Crystal	Symmetry	System	Method	Electron affinity [eV]
(110) MgAgP surface	F-43m	t_film = 6.4 Å	TASK	2.97
ZnBi2F12	-	O_F (site 2 of 6) in a sheet, 2.78% O doping	HSE	7.55